Simulation summary

formula & case & method & remark & Rh 3d core-level shift with respect to the rhodium interstitial in the -1 charge state [eV] \\
\hline
alpha-GaN & rhodium interstitial (Rhᵢ), charge +3, atom: Rh with 6 N at 2.15 to 2.21 Å and 6 Ga at 2.32 to 2.76 Å, part of the defect & PBEsol ΔSCF on r2SCAN geometries & such values missed their lab check, which had only other elements; less sure, as charge may have moved towards the hole & 4.92 \\